Simulation summary

formula & space group & case & theory & remark & result \\
\hline
a-InGaZnO (In:Ga:Zn = 2:2:1) & - & metal with a share of the trapped electrons at interstitial H (charge -1; with two electrons trapped on metals) & HSE06 ΔSCF on r2SCAN geometries & not checked against measurements; a learned potential made the glass; without the cell's charged background, about 0.2 eV higher per unit of positive charge; some sites may ionize in a larger cell; some sites aren't minima in HSE06; some sites include a lasting rearrangement of the glass; most sites are probably less stable than at charge +1 & In 3d core-level shift (CLS) averaged over 40 In sites and referenced to the mean In binding energy in the defect-free film -0.44 eV; lower end of the range of In 3d binding-energy shifts ΔE$_{b}$ at 40 In sites (zero at the In mean of the film without defects) -1.06 eV; In 3d chemical shift with respect to the average In 3d binding energy in the defect-free film, highest of 40 sites where that atom is indium 0.03 eV \\
ZB AlN:Ti,C (2.08% of cations replaced by Ti, 2.08% of anions by C) & - & zero pressure, one Al$_{47}$TiCN$_{47}$ SQS & HSE06 on r2SCAN+rVV10 geometries & not checked against measurements & ΔE$_{v}$ relative to wurtzite (anion alignment) -0.02 eV; ΔE$_{c}$ relative to wurtzite (anion-aligned) -1.01 eV \\
aqueous cleavage of the Si-Sb bond of SiH2(OH)-SbH2 (a cluster model of antimony-doped silicon) by HF with H3O⁺ & - & 3 extra explicit H2O, [preassociated etchant] = 1 M, associative alternative to the lowest-energy path found & PBE0-D3(BJ)/SMD//B3LYP-D4 & this method missed its lab check & Δ‡G at 25 °C (greatest increase from the reactants or any preceding local minimum) 85.2 kJ mol⁻¹ \\
SiI$_{3}$OCH$_{3}$(ads) → SiI$_{2}$OCH$_{3}$(ads) + I(ads) on NbSi$_{2}$(10$\bar{1}$2) (Si termination, O precoverage 11.7 nm⁻²) & - & slab cell with a surface area of 1.53 nm² & optB88-vdW//rev-vdW-DF2 & the same calculation in rev-vdW-DF2 missed its lab check on clean surfaces' barriers; the layer has a lower arrangement that the search missed; the surface itself rearranges; the layer rearranges into a higher form than its reference, and a lower one may exist; may include a further rebuilding of the surface; any barrier to entering the layer is left out & transition-state energy relative to the gas-phase reactant -0.52 eV \\
amorphous gallium-zinc oxide (1:1 Ga:Zn) & - & O atom (bonded to 3 Ga; 3.49 Å from the defect) at an O vacancy holding one H (charge -1; as H on metal; the missing O was bonded to 2 Ga and 1 Zn; nearest metals Ga at 1.2 Å, Ga at 1.8 Å, Zn at 2.1 Å, Ga at 3.4 Å and Ga at 3.7 Å) & HSE06 on r2SCAN geometries & such values missed their lab check; a learned potential made the glass; metals trap two of the electrons & ¹⁷O QCC (C_Q) 4.36 MHz \\
the reaction MoO2Br2* + Zn* → MoO2Br* + ZnBr* on Mo(110) precovered with 14.3 Zn per nm² & - & 1.12 nm² cell & harmonic transition-state theory on RPBE//rev-vdW-DF2 & may be too fast, as any rise to the separated fragments isn't counted & base-10 logarithm of the per-site forward rate constant in s⁻¹ at 200 °C and unit coverages 13.0; base-10 logarithm of the per-site forward rate constant in s⁻¹ at 300 °C and unit coverages 13.1; base-10 logarithm of the per-site forward rate constant in s⁻¹ at 400 °C and unit coverages 13.1 \\
KTaO$_{3}$ & Pm$\bar{3}$m & cubic perovskite structure, stretched along [110] with the remaining stresses relaxed to zero & DFT (r2SCAN) & run without spin, though a magnetic state lies lower at the highest stress; past the first instability in r2SCAN & ΔV/V$_{0}$ at 45% tensile strain 33.8 % \\
the gas-phase ion-pair formation e⁻ + MoCp(NO) → MoCp⁺ + NO⁻ + e⁻ & - & - & CCSD(T)//ωB97X-D3(BJ) & not checked against measurements; some of this molecule's thresholds have a large triples correction; a ground state's spin is unsure & thermochemical reaction threshold ΔE(0 K) 9.33 eV \\
t-ZrO$_{2}$:Ga (P42/nmc) with 6.25% Ga on the cation sublattice and 1.56% charge-compensating V_O on the O sublattice & - & polar-phase (001) in-plane lattice, ε$_{∥}$ = 0%, this phase in its lowest-energy epitaxial orientation, single quasirandom Zr$_{30}$Ga$_{2}$O$_{63}$ supercell & DFT (LDA) & the same calculation in r2SCAN+rVV10 missed its lab check & total energy relative to the ferroelectric orthorhombic (Pca2_1) film -9.9 meV per formula unit \\
N on O's site near the interface of amorphous Al2O3 on amorphous InGaZn4O7 & - & 2.2 Å into the amorphous InGaZn4O7 from interface 1, at a site bonded to 4 Zn & hybrid DFT (HSE06) & one site in one model; shallow levels aren't counted; includes a wider rearrangement of the stack; a more oxidized form may be more stable & stable charge state at the a-InGaZn$_{4}$O$_{7}$ VBM 5 e; most stable charge state when E$_{F}$ lies at the CBM of a-InGaZn$_{4}$O$_{7}$ -1 e \\
InAl$_{3}$As$_{4}$ & P$\bar{4}$3m & Nb$_{In}$, alloy with ordered site occupancies & r2SCAN with HSE06 band edges & such peaks were too low in GaN & luminescence peak if a centre of charge +1 captures an electron radiatively 1.32 eV \\
rearranged hydroxylated hexagonal La$_{2}$O$_{3}$(0001) surface with OH groups, after substitution of Br for 10.0 OH per nm² & - & 1.20 nm² slab cell & r2SCAN+rVV10 & a rebuilt layer, which a real surface needn't reach; from a provisional projection & mean ICOHP for Br-La pairs where the added Br binds to 3 La -1.91 eV; ⟨ICOBI⟩(Br–La), added Br, CN_La = 3 0.32 \\